Computed values

Mg14FeBi in P-6m2 by r2SCAN → volume 22 Å³/atom
KNaY2F8 in Pmmm, orthorhombic by r2SCAN → volume 14 Å³/atom
Ti2Fe2Co2InGa in P-4m2, tetragonal by r2SCAN → volume 13 Å³/atom
Ca3Cu2Zn4 in C2/m, monoclinic by r2SCAN → volume 21 Å³/atom